DFT results

alpha-quartz SiO$_{2}$, germanium–phosphorus complex (Ge$_\text{Si}$–P$_\text{Si}$), charge +1, C1 symmetry, atom: the defect's P, with 4 O as neighbours by HSE06 at r2SCAN's lattice → largest wavenumber from the one-atom partial Hessian (rest of the lattice frozen) 788 cm-1
4H-SiC [P63mc], C on Si's site next to S on C's site, 4H polytype, charge 0, Cs symmetry, atom: the defect's C, with 3 C as neighbours by PBEsol at r2SCAN's lattice → largest wavenumber from the one-atom partial Hessian (rest of the lattice frozen) 777 cm-1
c-Si, platinum–carbon complex (Pt$_\text{Si}$–C$_\text{i}$), charge +1, Cs symmetry, atom: the defect's C, with 3 Si as neighbours by r2SCAN → largest wavenumber from the one-atom partial Hessian (rest of the lattice frozen) 932 cm-1, Einstein wavenumber along the intermediate principal axis (all other atoms fixed) 605 cm-1, lowest principal Einstein frequency of the atom with the rest of the lattice held fixed 299 cm-1
β-Si$_{3}$N$_{4}$, antisite silicon on the nitrogen sublattice (Si$_\text{N}$), charge +1, C3 symmetry, atom: the defect's Si, with 1 N and 3 Si as neighbours by PBEsol at r2SCAN's lattice → largest wavenumber from the one-atom partial Hessian (rest of the lattice frozen) 539 cm-1
baddeleyite-type HfO$_{2}$, tin–oxygen complex (Sn$_\text{Hf}$–O$_\text{i}$), charge +2, C1 symmetry, atom: the defect's O, with 2 O and 2 Hf as neighbours by r2SCAN → largest wavenumber from the one-atom partial Hessian (rest of the lattice frozen) 635 cm-1, Einstein wavenumber along the intermediate principal axis (all other atoms fixed) 492 cm-1, lowest principal Einstein frequency of the atom with the rest of the lattice held fixed 350 cm-1